{"compound": "a 4-layer stack of H-MoTe2 in AbA BcB AbA BcB stacking", "system": "sites lettered from the bottom, anions in capitals", "method": "HSE06 on r²SCAN+rVV10 geometries", "remark": "not checked against measurements", "site-averaged electrostatic potential difference φ_2 − φ_1 (layers indexed bottom to top) [mV]": -40.9, "site-averaged electrostatic potential difference φ_3 − φ_2 (layers indexed bottom to top) [mV]": 48.5, "site-averaged electrostatic potential difference φ_4 − φ_3 (layers indexed bottom to top) [mV]": -57.1}
{"compound": "CH3OH adsorbed on Mo(110) precovered with 6.2 Br per nm²", "system": "1.12 nm² cell", "method": "rev-vdW-DF2", "minimum adsorbate–surface O–Mo distance [Å]": 2.26, "longest carbon-hydrogen bond length in the adsorbate [Å]": 1.10, "d_C–O of the adsorbed species [Å]": 1.45, "d_O–H of the adsorbed species [Å]": 0.98}
{"compound": "AlMe2Cl adsorbed on GaN(0001), with NH2 on three in four of the top Ga atoms and NH3 on the rest", "system": "coverage 0.95 per nm², intact", "method": "RPBE-D3//r²SCAN+rVV10", "remark": "not checked against measurements; the slab has an unscreened polarization field", "adsorption energy referenced to half a gas-phase [AlMe2Cl]2 molecule [eV]": -0.66}
{"compound": "a shorted capacitor of tetragonal (P4mm) PbTiO3 (001) between SrO-ended SrIrO3(001) electrodes", "system": "17 cation planes thick, ending in TiO2, cubic perovskite SrIrO3 strained to fit the film, abrupt single-domain model, at the interface that the polarization points toward", "method": "r²SCAN+rVV10", "remark": "not checked against measurements", "vertical distance between the outermost film cations and the electrode's surface plane [Å]": 1.91, "buckling of the first electrode layer [Å]": 0.20, "net charge of the nearer electrode half by Bader partitioning, normalised to interface area [e/nm²]": 0.43, "average Bader charge of the film's outermost O atoms [e]": -1.29, "max. height of film O above the film's terminating cation layer [Å]": -0.17}
{"compound": "product-side complex on the gas-phase silylation pathway from Al(CH₃)₂Cl + Si₂H₆ to Al(SiH₃)(CH₃)Cl + SiH₃CH₃", "system": "singlet", "method": "PBE0-D3(BJ)//ωB97X-D3(BJ)", "remark": "not checked against measurements", "ΔH_298 with respect to the isolated reactants [kJ mol⁻¹]": -28.8}
{"compound": "monoclinic hafnium(IV) oxide", "system": "point defect C_O, on the O site with 3 Hf neighbours at a mean 2.08 Å, net spin 1 μB at charge +5 and 0 μB at charge +4", "method": "HSE06", "remark": "it has rearranged away from the named sites; one charge is never the lowest (negative U); from an extrapolated curve; such values missed their lab check", "relaxation energy in charge state +5, from the equilibrium geometry of charge state +4 [eV]": 2.51}
{"compound": "pre-reaction complex of the gas-phase oxidative addition IrH(CO)₃ + NH₃ → IrH₂(NH₂)(CO)₃", "system": "singlet", "method": "ωB97X-D3(BJ)", "entropy difference ΔS vs. free reactants (298 K, 1 bar) [J/(mol K)]": -137.6, "Hirshfeld charge of the first reactant fragment [e]": -0.24}
{"compound": "wurtzite-type AlN with zinc substituted on 8.33% and zirconium on 8.33% of the cation sites", "system": "(0001) film at -3% biaxial strain, one quasi-random Al40Zn4Zr4N48 cell", "method": "r²SCAN", "remark": "the same calculation in r2SCAN+rVV10 missed its lab check", "εxx^∞ (x ⊥ c)": 4.65, "εzz^∞ (z ∥ c)": 4.99}
{"compound": "amorphous InGaZnO_x (In/Ga/Zn molar ratio 10/1/1)", "system": "In atom (bonded to 5 O at 2.08 to 2.23 Å) (the higher in coupling of 2 such), defect-free, quenched sample 4", "method": "LAK on r²SCAN geometries", "remark": "such values missed their lab check, which had only other elements; a learned potential made the glass", "indium-115 quadrupolar coupling C_Q [MHz]": 268}
{"compound": "gas-phase reaction Al(N(CH3)2)2(Me-amd) → Al(CH3NC(CH2)NCH3)(N(CH3)2) + HN(CH3)2", "system": "Me-amd: N,N'-dimethylacetamidinate", "method": "ωB97M(2)//PBE0-D3(BJ)", "remark": "not checked against measurements", "molar reaction enthalpy at 298 K [kJ mol⁻¹]": 222.5}
{"compound": "O-vacancy defect near the interface between Al₂O₃ and Si(001)", "system": "6.7 Å into the amorphous Al2O3 from interface 1, the upper (001) face of Si against Al2O3, at a site bonded to 3 Al", "method": "HSE06", "remark": "one site in one model; a metastable level; includes a wider rearrangement of the stack; not converged with the cell's size; this method missed its lab check; includes rebonding", "offset ΔQ of the potential energy minima in the configuration coordinate diagram, +1/0 [amu^½ Å]": 7.0}
{"compound": "gas-phase dissociation BF3(py) → BF2(py) + F", "system": "py: pyridine", "method": "r²SCAN-D4//ωB97X-D3(BJ)", "remark": "not checked against measurements", "bond dissociation energy (BDE) at 0 K [eV]": 5.64}